{"formula": "GaSc2Al2N5", "sg": "C2/m", "xc": "PET-MAD-S 1.6+D3(BJ) (machine-learned potential)", "shear modulus (Hill average) [GPa]": 173.2, "Young's modulus (Hill average) [GPa]": 416.4, "highest zone-centre vibration of the computed cell [cm⁻¹]": 769.1, "Poisson's ratio (Hill average)": 0.202, "longitudinal speed of sound in a polycrystal [km/s]": 9.722, "transverse speed of sound in a polycrystal [km/s]": 5.941}
{"formula": "NaTlS2", "sg": "C2/m", "xc": "PBEsol", "shear modulus (Hill average) [GPa]": 22.21, "Young's modulus (Hill average) [GPa]": 57.15, "Poisson's ratio (Hill average)": 0.287, "longitudinal speed of sound in a polycrystal [km/s]": 3.667, "transverse speed of sound in a polycrystal [km/s]": 2.005, "elastic Debye temperature [K]": 237.9}
{"formula": "Ni4Cu3", "sg": "I4/mmm", "xc": "MACE-MPA-0 (machine-learned potential)", "shear modulus (Hill average) [GPa]": 71.12, "Young's modulus (Hill average) [GPa]": 186.7, "elastic constant C11 [GPa]": 293.9, "elastic constant C12 [GPa]": 60.41, "elastic constant C13 [GPa]": 136.4, "elastic constant C33 [GPa]": 240.1}
{"formula": "ZnSnAsSb", "sg": "Cc", "xc": "PBEsol", "shear modulus (Hill average) [GPa]": 27.19, "Young's modulus (Hill average) [GPa]": 69.78, "Poisson's ratio (Hill average)": 0.283, "longitudinal speed of sound in a polycrystal [km/s]": 3.981, "transverse speed of sound in a polycrystal [km/s]": 2.190, "elastic Debye temperature [K]": 239.7}
{"formula": "Na2Li2NpO5", "sg": "Cm", "xc": "PBEsol", "shear modulus (Hill average) [GPa]": 35.38, "Young's modulus (Hill average) [GPa]": 89.20, "highest zone-centre vibration of the computed cell [cm⁻¹]": 679.1, "largest spin moment on one atom [μB]": 0.904, "energy of mixing from Na4NpO5 and Li4NpO5 in the I4/m structure [meV/atom]": 26.97, "Poisson's ratio (Hill average)": 0.261}
{"formula": "Sr2TiRuO6", "sg": "Fm-3m", "xc": "SevenNet-0 (machine-learned potential)", "shear modulus (Hill average) [GPa]": 71.48, "Young's modulus (Hill average) [GPa]": 186.1, "elastic constant C11 [GPa]": 255.6, "elastic constant C12 [GPa]": 106.6, "elastic constant C44 [GPa]": 69.54, "Poisson's ratio (Hill average)": 0.302}
{"formula": "Hg2GePbP4", "sg": "I-4", "xc": "r2SCAN", "shear modulus (Hill average) [GPa]": 32.07, "Young's modulus (Hill average) [GPa]": 82.57, "elastic constant C11 [GPa]": 92.85, "elastic constant C12 [GPa]": 50.05, "elastic constant C13 [GPa]": 51.50, "elastic constant C33 [GPa]": 90.15}
{"formula": "Ag3Pt2Cu3", "sg": "C2/m", "xc": "EAM (force field)", "shear modulus (Hill average) [GPa]": 48.48, "Young's modulus (Hill average) [GPa]": 130.6, "highest zone-centre vibration of the computed cell [cm⁻¹]": 233.7, "energy of mixing from Pt5Cu3 and Ag5Cu3 in the R-3m structure [meV/atom]": 173.3, "Poisson's ratio (Hill average)": 0.347, "longitudinal speed of sound in a polycrystal [km/s]": 3.978}